According to r²SCAN with half a core hole, an O atom (neighbours Ga at 1.88 Å (which has 4 O), Ga at 1.89 Å (5 O), Ga at 1.91 Å (5 O)) in amorphous In-Ga oxide (In:Ga = 1:5) (defect-free, quenched sample 5, 1 eV broadening, energy scale calibrated to ZnO's measured peak) (remark: not checked against measurements; a learned potential made the glass) has a peak cross-section of the O K-edge absorption (1st of 3 peaks) of 1.45 Mb, a peak cross-section of the O K-edge absorption (2nd of 3 peaks) of 0.81 Mb and a peak cross-section of the O K-edge absorption (3rd of 3 peaks) of 0.56 Mb. At the DD-PBE0 on HSE06 geometries level, the (B_Ga–Mn_Ga) defect complex in gallium(III) nitride (GaN) (charge 0, spin 2, about C1 symmetry, nucleus: B with 4 N at 1.62 to 1.68 Å, part of the defect, 3.14 Å from the atom with the most spin) shows an isotropic ¹¹B hyperfine coupling a of 3.49 MHz, an axial ¹¹B hyperfine coupling b (A∥ = a + 2b) of 0.84 MHz, a quadrupole coupling eQVzz/h of ¹¹B of -0.24 MHz and a net spin on the atom (in its Voronoi cell) of 0.014 electrons. According to RPBE on rescaled r²SCAN geometries, one carbon atom introduced into the amorphous Ta₄N structure (averaged over cells, excluding ZPE) (remark: not checked against measurements; a cell of the glass isn't fully settled; the settled glass's own saddles weren't calculated, which makes the barrier unsure; a most stable site has a host atom moved to another place, and a lower one may have been missed; the glass itself settled at a site, which makes this unsure; for H in metallic glasses such barriers are mostly above the measured ones; a learned potential made the glass) has an activation energy of diffusion of 2.31 eV. According to HSE06 on r²SCAN geometries, an In atom (bonded to 6 O; 3.94 Å from the defect) at interstitial H (charge -1; as H on metal; nearest metals Ga at 1.6 Å, In at 2.8 Å, In at 3.1 Å, In at 3.3 Å and Ga at 3.3 Å) in amorphous phase of In-Ga-Zn-O with 4:1:1 cation stoichiometry (remark: such values missed their lab check, which had only other elements; a learned potential made the glass; usually not the lowest form at this charge) has a quadrupole coupling C_Q of ¹¹⁵In of -171 MHz. According to HISS, oxygen interstitial (O_i) in amorphous In-Ga oxide with In:Ga = 3:1 (site hosting a peroxo group at defect charge 0, one O neighboring Ga at 2.04 Å and In at 2.14 Å, its partner three In at 2.16, 2.32 and 2.40 Å, Fermi level at the bottom of the conduction band, with respect to 1/2 O₂) (remark: a learned potential made the glass; not checked against measurements, and a related check on crystals missed; a single hole may be bound too weakly; one site in one model; includes a lasting rearrangement of the glass) has a formation energy (charge -1) of 0.60 eV. According to rev-vdW-DF2, As in place of one Si atom 5.6 Å below the Si-terminated ZrSi2(021) surface (axes c < a < b) (remark: this method missed its lab check on pure metals) has a substitution energy (As taken from gaseous AsH3 minus 3/2 H2, Si returned to solid Si) of -0.76 eV. According to LAK on r²SCAN geometries, a Zn atom (bonded to 4 O; 2.43 Å from the defect) at an O vacancy (charge +2; the missing O was bonded to 2 In and 2 Zn; nearest metals In at 2.1 Å, Zn at 2.4 Å, In at 2.6 Å, Zn at 2.8 Å and Zn at 2.8 Å) in amorphous phase of In-Ga-Zn-O with 5:1:3 cation stoichiometry (remark: such values missed their lab check; a learned potential made the glass; includes a lasting rearrangement of the glass) has a quadrupole coupling C_Q of ⁶⁷Zn of 29.9 MHz. At the DFT-r2SCAN level, an O atom (bonded to 4 In; 3.57 Å from the defect) at interstitial H (charge -1; as a hydroxyl; nearest metals Zn at 2.4 Å, In at 2.6 Å, In at 2.9 Å, In at 3.0 Å and In at 3.0 Å) in a-InZnO (In:Zn = 5:1) (remark: such values missed their lab check; a learned potential made the glass; the structure isn't a minimum in HSE06; it may ionize in a larger cell; metals trap two of the electrons, and in HSE06 such forms are almost never as stable as charge +1; includes a lasting rearrangement of the glass) shows a quadrupole coupling C_Q of ¹⁷O of -1.91 MHz and a field-gradient asymmetry η of 0.69. At the r²SCAN+rVV10 level, an O dangling bond (backed by one Al and one H) with added H near the interface of amorphous Al2O3 on monolayer WSe2 (z = 0.8 Å into amorphous Al₂O₃, with z = 0 at interface 2) (remark: one site in one model; a lower structure may be missing; not checked against measurements) shows a passivation reaction energy (negative if exothermic) exchanging atoms with H2 molecules (Fermi level at mid-gap of monolayer WSe2) of -0.85 eV. At the RPBE on r²SCAN+rVV10 geometries level, a wurtzite-phase Al₀.₆₇Sc₀.₃₃N(0001) layer between two molybdenum (110) contacts held at the same potential (8 cation planes thick, ordered alloy with zigzag chains of the rarer cation, bcc Mo strained to fit the film, abrupt single-domain model, with W in place of the metal of the electrode's first plane at its top interface, polarized away from the top interface) (remark: not checked against measurements) shows a shift of the top interface's electron barrier from the unmodified interface's of -0.05 eV. According to rev-vdW-DF2 on r²SCAN+rVV10 geometries, one Cd atom on suspended single-layer 1H-WS₂ with two adjacent S2 double vacancies, each an empty column (remark: the same calculation in r2SCAN+rVV10 missed its lab check) has a binding energy (at its deepest site, against the free atom, positive if bound) of 0.17 eV, an energy relative to the free atom (at the transition state for passing through) of 3.00 eV, an energy relative to an adatom on the pristine sheet (at its deepest site) of -0.01 eV and an energy relative to an adatom on the pristine sheet (at the transition state for passing through) of 3.17 eV. According to HISS + transition-state theory with a kT/h prefactor, an unbroken Si–Si bond near the interface of SiO₂ with relaxed Si₀.₅Ge₀.₅(001) (0.7 Å into the Si0.5Ge0.5 from interface 2, total charge +1, reaction: Si-H-Si → Si-Si + H on a nearby anion) (remark: one path at one site in one model; the products have a lower arrangement; not checked against measurements) has a log10 of the zero-point-corrected reverse rate per second (at 125 °C) of -5.3 and a log10 of the zero-point-corrected reverse rate per second (at 400 °C) of 2.4. According to HSE06//r²SCAN+rVV10, the reaction OH(surface) + 1/2 Br2(g) → Br(surface) + 1/2 O2(g) + 1/2 H2(g) on restructured hydroxylated hexagonal La₂O₃(0001) carrying OH, following ligand exchange of 5.0 OH nm⁻² for Br (1.20 nm² surface cell) (remark: not checked against measurements; a rebuilt layer, which a real surface needn't reach) has a mean reaction energy (from zero up to this coverage) of 1.10 eV. At the r²SCAN+rVV10 level, antipolar orthorhombic (Pbca) ZrO2 with In on 6.25% of the cation sites and compensating vacancies on 1.56% of the O sites (clamped to the polar phase's (001) plane at 0% biaxial strain, in its own lowest orientation, one quasi-random Zr30In2O63 cell) shows an effective coordination number of In of 6.3, a mean bond length of In of 2.183 Å, an effective coordination number of Zr of 6.8, a mean bond length of Zr of 2.146 Å, an effective coordination number of O of 3.4 and a mean bond length of O of 2.146 Å. At the PBEsol (partly with r²SCAN force constants) + T-matrix level, the N vacancy in aluminum nitride (AlN) (defect charge of +3) (remark: not checked against measurements; the defect's scattering is probably a little low; a charged defect's resonance can depend on the cell's size; a lower structure may have been missed; this charge state may not be the stable one) shows a lowest resonant phonon-scattering frequency (sharp or broad, from the scattering phase shifts) of 5.9 THz. According to DFT-PBEsol, chlorine atoms randomly occupying molybdenum lattice sites in molybdenum (Mo) [Im-3m] (c = 6.0/100 per lattice site) has a typical distance from Cl to the nearest Cl of 3.21 Å, a typical distance from Cl to the nearest Mo of 2.41 Å and a typical distance from Mo to the nearest Mo of 2.66 Å. At the r²SCAN+rVV10//rev-vdW-DF2 level, H₂* + F* → HF* + H* on Al/Rh-terminated RhAl(110) with a F precoverage of 9.9 per nm² (surface cell area 1.01 nm²) (remark: the same calculation in rev-vdW-DF2 missed its lab check on clean surfaces' barriers; the layer has a lower arrangement that the search missed; the barrier may be too high, as the path starts above the reactants' lowest state; the surface itself rearranges; the search may have missed a lower arrangement of the layer; may include a further rebuilding of the surface; only an estimate, as no saddle converged; the clean surface's value is doubtful; it binds differently on the clean surface) shows an energy of the transition state less that on the clean surface, both relative to the gas of 0.18 eV. According to PBEsol ΔSCF on r²SCAN geometries, the (Be_Ga–V_As) defect complex in gallium(III) arsenide (GaAs) (charge 0, atom: Be with 3 As at 2.21 Å, part of the defect) (remark: such values missed their lab check, which had only other elements; one k-point can split like atoms by about 0.3 eV; less sure, as charge may have moved towards the hole) has a core-level Be 1s binding-energy shift (relative to Be on Ga's site at charge -1) of 0.68 eV. According to TASK, V_Si near the interface of HfO₂-capped SiO₂ on Si(110) (4-fold Si-coordinated site in Si, 6.5 Å away from interface 1, where the upper Si(110) face meets SiO₂) (remark: one site in one model; one charge is only metastable; a nearby site is lower; a lower state of another sort isn't counted; a broken-symmetry spin state; the same calculation in HSE06 missed its lab check) has a transition level above valence band of Si (+1/0) of -0.05 eV. At the r²SCAN-D4//ωB97X-D3(BJ) level, gaseous Hf(NMe2)3(OAc) (name: (acetato)tris(dimethylamido)hafnium) (remark: not checked against measurements) shows a vertical ionization energy of 6.84 eV and an adiabatic ionization energy of 6.47 eV. At the PBEsol ΔSCF on r²SCAN+rVV10 geometries level, an F atom (bonded to 2 Ti of the surface) of reacted MoF6 (split into F4MoO (with O from the slab, on O and Ti) and 2 × F (on Ti)) on bare rutile TiO2(110) (coverage 0.87 per nm²) (remark: its lab check passed, but had no case like this; other products may be lower) shows a core-level F 1s binding energy (from the vacuum level of the adsorbate-free surface, calibrated to one measured line) of 690.40 eV. At the HSE06 on r²SCAN geometries level, a Ga atom (neighbours O at 1.83, 1.85 and 1.87 Å; H at 1.63 Å; nearest metal Zn at 2.97 Å; 1.63 Å from the defect) at an O vacancy holding two H (charge 0; as two H on metals; the missing O was bonded to 1 In, 1 Ga and 2 Zn; nearest metals Ga at 1.8 Å, Zn at 2.1 Å, In at 2.4 Å, Zn at 2.6 Å and Ga at 3.3 Å) in amorphous phase of In-Ga-Zn-O with 1:1:4 cation stoichiometry (remark: such values missed their lab check; a learned potential made the glass; the sign means little, as η is near 1) shows a quadrupole coupling C_Q of ⁷¹Ga of -6.6 MHz and a field-gradient asymmetry η of 0.81. At the rev-vdW-DF2 on r²SCAN+rVV10 geometries level, the reaction W-O + H2 → W-H + H-O of one molecule with one W-O bond in WO₃ (amorphous) (one representative site, d(W–O) = 1.83 Å, ∠W–O–W = 112°, attacked W bound to 6 O, leaving O to 2 W) (remark: barely checked against measurements; a learned potential made the glass; its cells are open ones, with large voids; probably about 0.2 eV too low, to judge by coupled cluster on molecules; the search is unsure in glasses with a metal; reducing the cations instead may be far more favourable; the attacked bond doesn't fully break) shows a transition-state energy (relative to the free gas and the empty glass) of 1.65 eV and an activation barrier (from the molecule's lowest state beside the bond) of 1.75 eV. According to PBEsol on HSE06 geometries, the (F_O–F_O) defect complex in hexagonal germanium oxide (charge +1, spin 1/2, about C1 symmetry, nucleus: Ge with 3 O at 1.73 to 2.08 Å, part of the defect and with the most spin) (remark: this charge is never the stable one) has a quadrupole coupling eQVzz/h of ⁷³Ge of -75.0 MHz and a net spin on the atom (in its Voronoi cell) of 0.457 electrons. At the B3LYP-D4/C-PCM with 12 explicit outer waters level, aqueous [TeO2F2]²⁻ (seesaw, singlet) shows a mean bond length from Te to F of 2.145 Å, a mean bond length from Te to oxo of 1.876 Å, a number of hydrogen bonds donated to the outer waters of 0.00 and a number of hydrogen bonds accepted from the outer waters of 7. According to RPBE//r²SCAN+rVV10, the removal of one surface atom as IrBr3(g) on Br/Ir(100) with 10.2 Br atoms nm⁻² adsorbed on the originally clean surface (1.18 nm² surface cell) (remark: not checked against measurements; an upper bound) has a removal energy (at the easiest site found, with any ligands taken from the surface) of 0.23 eV. According to DFT-r2SCAN, an O atom (bonded to 4 In; 2.93 Å from the defect) at an O vacancy (charge +2; the missing O was bonded to 2 In and 1 Ga; nearest metals Ga at 2.1 Å, In at 2.2 Å, In at 2.3 Å, In at 3.2 Å and Zn at 3.3 Å) in amorphous phase of In-Ga-Zn-O with 3:1:1 cation stoichiometry (remark: such values missed their lab check; a learned potential made the glass; includes a lasting rearrangement of the glass) has a quadrupole coupling C_Q of ¹⁷O of 1.90 MHz and a field-gradient asymmetry η of 0.57. At the LAK on r²SCAN geometries level, an O atom (bonded to 4 Zn at 1.94 to 2.06 Å) in a-InZnO (In:Zn = 1:5) (defect-free quenched configuration #4) (remark: such values missed their lab check; a learned potential made the glass) shows a quadrupole coupling C_Q of ¹⁷O of -1.57 MHz. According to r²SCAN ΔSCF on r²SCAN+rVV10 geometries, a surface O atom (bonded to 2 Hf, and to Ga of the adsorbate; level with the adsorbate-free surface's top heavy atom) beside intact adsorbed GaEt3 on clean m-HfO₂(001) (0.95 nm⁻² coverage) (remark: its lab check passed, but had no case like this; the surface is metastable, as it has a lower form) has a core-level O 1s binding energy (from the vacuum level of the adsorbate-free surface, calibrated to one measured line) of 535.68 eV, a core-level O 1s binding-energy shift (relative to the substrate's own line) of -0.37 eV, an initial-state part of the O 1s shift (relative to the substrate's own line) of -0.36 eV and a final-state (screening) part of the O 1s shift (relative to the substrate's own line) of -0.01 eV. At the PBEsol ΔSCF on r²SCAN geometries level, a Hf atom (bonded to 1 N at 2.01 Å and 6 O at 2.10 to 2.38 Å; bonded to the added N; 2.9 Å into the orthorhombic Hf0.5Zr0.5O2 from the electrode's outer plane that the polarization points towards) at N on O's site (4.0 Å into the orthorhombic Hf0.5Zr0.5O2 from the electrode's outer plane that the polarization points towards) in a stack of orthorhombic Hf0.5Zr0.5O2 between TiN(111) electrodes with 5.6 more O per nm² (remark: atoms' shifts narrowly missed their lab check; one small model of the interface; the oxide has a head-to-head domain wall; a final state screened by an electron from the metal, up to 1 eV under the poorly screened one; the oxide's binding energies are probably too high) shows a difference of the Hf 4f binding energy from that of gaseous HfF4 (the solid's counted from the Fermi level, and the gas's from the vacuum level) of -8.28 eV. According to a mean-field microkinetic model on rev-vdW-DF2 (worse than guessing on published processes), thermally driven rhodium ALD on (211)-oriented Rh with (η5-C5H4Et)Rh(1,5-cod) in the first half-cycle and O₃ in the second (doses: 10 Pa for 2 s then 100 Pa for 10 s, with 5 s purges, cod: 1,5-cyclooctadiene) (remark: this model missed its lab check; depends on steps whose barriers are unknown; every site acts as a step edge in the model; the precursor already loosens a ligand as it lands; the model has no sink for the precursor's carbon, so any that stays limits growth; crowding rests on a rough rule; saturation is unsure, as dense layers rebuild the surface; rests on which adsorbates are assumed to crowd each other; the precursor may go on decomposing, so the real window may end far lower; the film may be impure) has a lowest temperature of the ALD window (scanned from 50 to 400 °C) of 200 °C. According to DFT-HSE06, interstitial carbon near the 4H-SiC(1-100)/SiO₂ interface (4H-SiC side of interface 2, 6.2 Å deep, C_1Si_2 in the +2 state, Si_4 in the -2 state) (remark: one site in one model; the defect moves or rebonds away from this site; its depth differs with its charge; this method missed its lab check) has an effective correlation energy U (charge -1) of 0.63 eV.